{"formula": "Si(100)(2×1) with two Br atoms per dimer (one on each Si)", "case": "etch step (*Si)2(*SiBr)SiBr + HF(g) → (*Si)2SiBrF + *SiHBr (HF breaking the Si-Si dimer bond), supercell cross-section 1.18 nm²", "xc": "HSE06-D3(BJ)//r2SCAN+rVV10", "remark": "not checked against measurements", "adsorption energy ΔE_ads of the unreacted species (more negative = more strongly bound) [eV]": -0.12, "reaction energy ΔEr (product relative to isolated reactants) [eV]": -0.11}
{"formula": "fluorinated bixbyite In₂O₃(111) with 3.4 F/nm²", "case": "ligand transfer F* + HCOOH → HCOO* + HF, which hands HCOO to a top In atom (originally bonded to 3 O and 3 F), 1.78 nm^2 surface supercell", "xc": "RPBE//r2SCAN+rVV10", "remark": "not checked against measurements; the reagent may bind far more strongly at the surface's O", "adsorption energy E_ads prior to reaction, with negative values for exothermic adsorption [eV]": -0.12}
{"formula": "β-Si₃N₄ (0001) slab with 6.0 surface NH₂ and 6.0 surface NH per square nanometer", "case": "etch step (*N)2Si(OH)2 + H3PO4(g) → (*N)Si(OH)2(OPO(OH)2)···*NH (H3PO4 adding across the Si-N back bond; once the site has reacted with 1 H2O; the site also has a dative bond to *NH2), 1.50 nm^2 surface supercell", "xc": "rev-vdW-DF2//r2SCAN+rVV10", "remark": "not checked against measurements; a proton is already shared or passed in the adsorbed state", "adsorption energy E_ads prior to reaction, with negative values for exothermic adsorption [eV]": -1.41}
{"formula": "slab of Ge(111) whose top-layer atoms are each capped with one H", "case": "etch step (*Ge)3GeH + N2O(g) → (*Ge)2GeH-O-*Ge + N2(g) (N2O inserting O into the Ge-Ge back bond), supercell cross-section 1.25 nm²", "xc": "HSE06-D3(BJ)//r2SCAN+rVV10 with a ωB97M-V cluster correction", "remark": "not checked against measurements", "adsorption energy ΔE_ads of the unreacted species (more negative = more strongly bound) [eV]": -0.15, "E(separated products) − E(separated reactants) [eV]": -2.72, "ΔE_rxn from isolated reactants to adsorbed products (before desorption) [eV]": -2.83, "energy required to desorb the volatile reaction product [eV]": 0.10}
{"formula": "amorphous Si2N2O with 1.7 NH2, 3.4 OH and 3.4 NH per nm²", "case": "etch step (*N)(*O)2SiF + HF(g) → (*N)(*O)SiF2 + *OH (HF breaking the Si-O back bond, with a neighbouring group of the surface as the proton's relay), at the Si that starts bonded to F at 1.59, O at 1.62, O at 1.62 and N at 1.70 Å, whose 1.62 Å bond breaks, 1.18 nm² cell", "xc": "HSE06-D3(BJ)//r2SCAN+rVV10", "remark": "not checked against measurements; one patch of a glass that a learned potential made; one site of one small amorphous model; the surface is metastable, as it has a lower form", "adsorption energy ΔE_ads of the unreacted species (more negative = more strongly bound) [eV]": -0.76, "ΔEr for the best of the sites examined (separated reactants to product) [eV]": -0.35}
{"formula": "α-cristobalite SiO₂(101) surface with 4.9 single silanol groups/nm²", "case": "reaction O-WF5* + tBuOH → O-WF4(OtBu)* + HF (co-reactant's ligand exchange; following O-H* + WF6 → O-WF5* + HF; the grafted W is bonded to one O of the surface), slab area 1.63 nm² per cell", "xc": "rev-vdW-DF2//r2SCAN+rVV10", "remark": "not checked against measurements", "binding energy of the reactant to the surface (negative if bound) [eV]": -0.94, "E(separated products) − E(separated reactants) [eV]": -0.51, "E(adsorbed products before desorption) − E(separated reactants) [eV]": -0.59, "energy change on desorption of the product molecule (adsorbed → gas) [eV]": 0.08}
{"formula": "fluorinated wurtzite ZnO(10-10), with 11.9 F per nm²", "case": "etch step *ZnF + HF(g) → *ZnF-F + H (on 1 O), where F is shared with Zn and Zn (HF splitting its H-F bond), at a site with one Zn that starts bonded to O at 1.88, O at 1.93, O at 1.99 and F at 2.05 Å, 1.34 nm² cell", "xc": "rev-vdW-DF2//r2SCAN+rVV10", "remark": "not checked against measurements; the surface is metastable, as it has a lower form", "adsorption energy ΔE_ads of the unreacted species (more negative = more strongly bound) [eV]": -0.39, "reaction energy ΔEr (product relative to isolated reactants) [eV]": -0.76}
{"formula": "chlorinated rutile TiO2(110), with 2.6 terminal Cl and 2.6 bridging Cl per nm²", "case": "etch step *TiCl2 + HCl(g) → *TiCl2-Cl + H (on 1 O), where Cl is shared with Ti (HCl splitting its H-Cl bond), at a site where one Ti atom starts bonded to O at 1.83, O at 1.84, O at 1.96, O at 2.01, Cl at 2.47, Cl at 2.50 Å, 1.15 nm² cell", "xc": "ωB97M-V//r2SCAN+rVV10", "remark": "not checked against measurements; includes the strain of a crowded layer; sensitive to the slab's thickness", "adsorption energy E_ads prior to reaction, with negative values for exothermic adsorption [eV]": -0.57}
{"formula": "GaAs(110) clean surface", "case": "reaction Ga(C2H5)3(g) → Ga(C2H5)2* + C2H5* (dissociative adsorption; Ga(C2H5)2 goes to the As atom and C2H5 to the Ga atom) at two top atoms that face each other across a trough (bare Ga and bare As), periodic surface cell, 1.35 nm²", "xc": "rev-vdW-DF2//r2SCAN+rVV10", "remark": "not checked against measurements", "E_ads of the unreacted molecule (negative = bound) [eV]": -1.06, "ΔE_rxn from the separated reactants to the product [eV]": -1.21}
{"formula": "(110) surface of diamond covered with hydrogen except at the reaction site", "case": "reaction C2H4(g) → C2H4* (addition to dangling bonds; one C atom bonds to the bare site) at a bare C atom, H adsorbed on a neighbouring C atom, 1.07 nm² slab cell", "xc": "r2SCAN+rVV10", "remark": "not checked against measurements", "E_ads of the unreacted molecule (negative = bound) [eV]": -0.22, "ΔE_rxn from the separated reactants to the product [eV]": -0.06}
{"formula": "AlSb(110) clean surface", "case": "reaction SiH4(g) → SiH3* + H* (dissociative adsorption; SiH3 goes to the Sb atom and H to the Al atom) at two bonded surface atoms (bare Al and bare Sb), periodic surface cell, 1.61 nm²", "xc": "ωB97M-V//r2SCAN+rVV10", "remark": "not checked against measurements", "E_ads of the unreacted molecule (negative = bound) [eV]": -0.44, "ΔE_rxn from the separated reactants to the product [eV]": -0.68}